Calculated properties

Pb₂Pd₆Sc [P6̄2m, no. 189] | r2SCAN-L | density of states within about 0.2 eV of the Fermi level 0.289 states/eV per atom
O [I4/mmm] | rVV10 | density of states within about 0.2 eV of the Fermi level 0.426 states/eV per atom | mean Fermi velocity 5.146 10⁵ m/s
Zn₄Ag₅W [P4/mmm, no. 123] | HSEsol | density of states within about 0.2 eV of the Fermi level 0.292 states/eV per atom
Fe6BSi2 [P-62m] | AM05 | density of states within about 0.2 eV of the Fermi level 0.593 states/eV per atom | spin polarisation near the Fermi level -39.59 % | largest spin moment on one atom 2.198 μB